DFT results

Ga2B2AsSb3 (Pm, No. 6); DFT-r2SCAN; volume per atom: 22.2 Å3/atom
ScInO3 (R32), R32 order with 12% unlike pairs; MACE-MPA-0 (machine-learned potential); volume per atom: 12.6 Å3/atom